formula & space group & system & method & remark & result \\
\hline
In-Ga-O in the amorphous phase (In:Ga at. ratio 1:5) & - & O atom (bonded to 1 In and 3 Ga at 1.87 to 2.60 Å), quenched structure 6, no defects & HSE06 on r2SCAN geometries & such values missed their lab check; a learned potential made the glass & quadrupole coupling C_Q of ¹⁷O 5.41 MHz \\
5-atom Ag cluster on the β-Si$_3$N$_4$(10$\bar{1}$0) surface terminated by 4.5 NH$_2$ and 4.5 NH per nm² & - & most stable cluster geometry obtained, surface reaction not included & PBEsol & the same calculation in r2SCAN+rVV10 missed its lab check & binding energy per atom against isolated adatoms (positive if bound) 1.29 eV; energy to detach one atom as an isolated adatom 0.99 eV; energy per atom relative to the bulk metal 1.25 eV; binding energy per atom against free atoms (positive if bound) 1.84 eV; energy to split into adsorbed clusters of 3 and 2 atoms 0.53 eV \\
the reaction Ir(C2H4)* → Ir* + C2H4* on Ir(100) & - & - & optB88-vdW//rev-vdW-DF2 & the same calculation in rev-vdW-DF2 missed its lab check; an earlier saddle may be higher & activation barrier from the adsorbed reactant 0.69 eV \\
monoclinic arsenic triselenide & P2$_1$/c & Au on the As site, occupying 4e with 3 Se neighbours at an average 2.43 Å & r2SCAN+rVV10 with HSE06 band edges & a lower state may be missing; such peaks were too low in GaN & emission peak if radiative (electron capture at charge 0) 0.91 eV \\
Zn_1 on Au(100) & - & - & transition-state theory on RPBE with r2SCAN+rVV10's prefactor & the same calculation in r2SCAN+rVV10 missed its lab check on barriers; the prefactor is assumed, and may be tenfold off & rate per path of exchange with a surface atom (25 °C) 5.4e+10 s⁻¹; rate per path of exchange with a surface atom (100 °C) 1.4e+11 s⁻¹ \\
monoclinic HfO2 & P21/c & La on Hf's site next to Nb on Hf's site, charge 0, atom: O with 1 Nb at 1.95 Å and 2 Hf at 2.13 to 2.18 Å, 1.9 Å from the defect & HSE06 ΔSCF on r2SCAN geometries & such values missed their lab check & core-level O 1s binding-energy shift (relative to the same site in the perfect crystal) 0.44 eV; core-level O 1s binding-energy shift (relative to the mean over O's sites in the perfect crystal) 0.18 eV \\
reaction AlH(CH3)2* → Al(CH3)2* + H* on Al-terminated γ-TiAl(110) precovered with 7.3 Br per nm² & - & simulation cell of 1.37 nm² in the surface plane & RPBE//rev-vdW-DF2 & the layer has a lower arrangement that the search missed; the barrier may be too high, as the path starts above the reactants' lowest state; the saddle has no imaginary mode on a rigid slab; the surface itself rearranges; may include a further rebuilding of the surface; any barrier to entering the layer is left out & energy of the transition state relative to the gas-phase reactant 0.66 eV \\
low-cristobalite SiO$_2$ (101) facet carrying trimethylsilyloxy groups at 2.4/nm² and OH at 2.4/nm² & - & C atom (in a molecule with no bond to the surface; bonded to 3 H and C) of intact adsorbed BuPO3H2, at a coverage of 0.61/nm² & HSE06 ΔSCF on r2SCAN+rVV10 geometries & its lab check passed, but had no case like this; one of several forms of this termination & core-level C 1s binding energy (from the vacuum level of the adsorbate-free surface, calibrated to one measured line) 290.10 eV \\
decomposition of WOF$_4$* to WOF$_3$* + F* over silicon-terminated tetragonal WSi$_2$(112) with preadsorbed chlorine (6.4 atoms/nm²) & - & simulation cell of 1.24 nm² in the surface plane & harmonic transition-state theory on RPBE//rev-vdW-DF2 & the surface itself rearranges; the layer has a lower arrangement that the search missed; may include a further rebuilding of the surface; may be too fast, as any rise to the separated fragments isn't counted; the reactant is unbound in this method, so this means little & log10 of the forward rate constant in s⁻¹ (200 °C) 1.8; log10 of the forward rate constant in s⁻¹ (300 °C) 3.6; log10 of the forward rate constant in s⁻¹ (400 °C) 4.9 \\
gas-phase dissociative electron attachment e⁻ + Ru(OMe)3 → Ru(OMe)2 + OCH3⁻ & - & - & CCSD(T)//ωB97X-D3(BJ) & not checked against measurements & thermochemical threshold energy at 0 K 1.36 eV \\
transition state of the first step in aqueous-phase Zr-O cleavage of the ZrO$_2$ model compound ZrF$_3$-OZr(OH)$_3$ by HF plus H$_3$O⁺ & - & 3 further explicit waters, etchant at 1 mol/L, its parts already together, a path on which the metal first binds the new group; at this point: Zr-F forms and H transfer & ωB97M-V/SMD//B3LYP-D4 & - & Zr-O Wiberg bond order (bond to the leaving group) 0.51; intrinsic atomic orbital charge on the central Zr 1.91 e; intrinsic atomic orbital charge on the leaving O -0.81 e; Zr-F Wiberg bond order (forming bond) 0.08 \\
interstitial hydrogen near the interfaces of SiO$_2$ with the two polar faces of 4H-SiC (model 3) & - & 1.2 Å into the amorphous SiO$_2$ from interface 1, the Si face, (0001), of 4H-SiC against SiO$_2$, bonded to 1 C at charge +1, bonded to 1 Si at charge -1 & HISS & one site in one model; the same calculation in HSE06 missed its lab check & effective correlation energy U (charge 0) 1.11 eV \\
H-terminated (111) face of diamond, one H on every top C atom & - & ordered monolayer of the alkyne C20H38 (C-H* + R-C≡CH → C-CH=CHR*, R = octadecyl), areal density 4.56 nm⁻², 1-molecule supercell & rev-vdW-DF2 & this kind of calculation missed its lab check & monolayer thickness (from the uncoated surface's top atom to the molecules', not counting H) 20.6 Å \\
purple plague & Fm$\bar{3}$m & Be on the Au site & optB86b-vdW on r2SCAN geometries & not checked against measurements & solution energy (against bulk Be and bulk Au) 1.65 eV \\
a single Co adatom on Al(111) with Cu in a quarter of its top layer & - & - & r2SCAN+rVV10 & not checked against measurements; a lower site may have been missed; the adatom is metastable, as it's lower once it enters or rearranges the surface; functionals disagree on its spin; the added element's arrangement is assumed & barrier for exchange with a surface atom 0.081 eV \\
CNH$_2$(a) → NH$_2$(a) + C(a), Ni$_2$Al$_3$(10$\bar{1}$1), Al termination & - & - & rev-vdW-DF2 & - & C-N distance in the transition state (breaking bond) 2.12 Å; magnitude of the transition state's imaginary frequency (rigid slab) 345 cm-1; net Bader charge on the adsorbate in the transition state -2.78 e; zero-point correction to the forward barrier -0.09 eV \\
one Pt adatom at the triangular-microfaceted B step of the Zr(0001) surface & - & - & transition-state theory on PBEsol & the same calculation in r2SCAN+rVV10 missed its lab check on barriers & rate per path of hopping on the terrace (25 °C) 3.9e+07 s⁻¹; rate per path of hopping on the terrace (100 °C) 3.6e+08 s⁻¹; rate per path of hopping on the terrace (250 °C) 4.5e+09 s⁻¹; rate per path of hopping on the terrace (400 °C) 1.8e+10 s⁻¹ \\
Nb at an Ru site in a-Ru$_{37}$Ta$_{37}$N$_{26}$ & - & sample mean, one value per site & RPBE on r2SCAN geometries & not checked against measurements; a learned potential made the glass; some hops end in hardly any well; only 1 site gave a value; sites were chosen for an easy hop of the host's atom & barrier to hop into a neighbouring Ru vacancy 1.35 eV; activation energy of the vacancy hop relative to Ru's own (barrier difference less binding) -0.63 eV \\
Pt at the Σ11 (113)[1-10] symmetric tilt grain boundary in fcc Cu & - & one solute atom per 0.85 nm² & r²SCAN & this method missed its lab check & segregation energy from a substitutional site in bulk Cu (negative if bound) (most stable site) -0.14 eV \\
a-InGaZnO$_4$ model prepared by cooling at 3 K/ps & - & In atom (neighbours O at 2.01, 2.02, 2.12, 2.33 and 2.43 Å; nearest metal In at 3.14 Å; 3.89 Å from the defect) at interstitial H (charge +1; as a hydroxyl; nearest metals Ga at 2.3 Å, Ga at 2.6 Å, In at 2.8 Å, Zn at 2.9 Å and In at 3.0 Å) & r²SCAN & such values missed their lab check, which had only other elements; a learned potential made the glass; includes a lasting rearrangement of the glass; the sign means little, as η is near 1 & quadrupole coupling C_Q of ¹¹⁵In -310 MHz; field-gradient asymmetry η 0.97 \\
the reaction SiH3CH3* → SiH2CH3* + H* on Ni-terminated δ-Ni2Si(100) (axes b < a < c) precovered with 7.6 CH3 per nm² & - & 1.05 nm² cell & harmonic transition-state theory on rev-vdW-DF2 & this method missed its lab check on clean surfaces' barriers; the surface itself rearranges; the layer rearranges into a higher form than its reference, and a lower one may exist; the search may have missed a lower arrangement of the layer; getting through the layer probably has a higher barrier & log10 of the backward rate constant in s⁻¹ (300 °C, per site at unit coverages) 10.2 \\
amorphous Ga-Zn oxide (Ga:Zn = 1:1) & - & Zn atom (bonded to 4 O; 3.70 Å from the defect) at an O vacancy holding two H (charge +2; as one H on metal and a hydroxyl; the missing O was bonded to 2 Ga and 1 Zn; nearest metals Ga at 1.5 Å, Zn at 2.4 Å, Ga at 2.5 Å, Zn at 3.1 Å and Zn at 3.3 Å) & r²SCAN & not checked against measurements; a learned potential made the glass; without the cell's charged background, about 0.2 eV higher per unit of positive charge; with the core hole its sign may differ & initial-state Zn 1s binding-energy shift (relative to its element's mean in the defect-free film) 0.35 eV; initial-state Zn 1s binding-energy shift (relative to the same atom without the defect) -0.09 eV \\
MgZnO$_2$ (Pmc21) with 6.25% of the Zn sites occupied by In (1.3×10²¹ cm⁻³) & - & ordered alloy, neutral dopants in a periodic supercell, undoped r2SCAN lattice parameters, without SOC & HSE06 on r2SCAN geometries & not checked against measurements & band velocity relative to the undoped band's (corrected for the array's band folding, at the Fermi surface) 1.01; spectral weight kept by the unfolded band (at the Fermi surface) 80 %; share of the band on In (at the Fermi surface) 18 %; share of the band on the replaced atom before doping (at the Fermi surface) 1.9 % \\
C2/m β-Ga$_2$O$_3$ with 1.67% La substitution on the Ga sublattice (6.3×10²⁰ dopants/cm³) & - & r2SCAN cell dimensions of the dopant-free crystal, periodic neutral dopants on 6-coordinate sites with O ligands, spin-orbit effects excluded & r²SCAN & not checked against measurements & shift of the valence band edge on doping (aligned at the host's cores) 0.000 eV; spectral weight kept by the valence band edge 94 %; share of the valence band edge on La 0.3 %; shift of the conduction band edge on doping (aligned at the host's cores) 0.072 eV; spectral weight kept by the conduction band edge 95 %; share of the conduction band edge on La 0.2 % \\